First-principles data

compound  system  method  remark  BE(Ga 2p3/2) relative to E_vac of the surface prior to adsorption (single-line experimental calibration) [eV]
bare amorphous InGaZnO4  surface Ga atom (bonded to 4 O, and to N of the adsorbate; 1.8 Å below the adsorbate-free surface's top heavy atom) beside intact adsorbed Ti(NMe2)4, coverage 0.86 per nm²  PBEsol ΔSCF on r2SCAN+rVV10 geometries  its lab check passed, but had no case like this; one small patch, and a learned potential made the glass; its calibration, in a metal, may not carry over; at best metastable, as a reacted form is lower  1122.50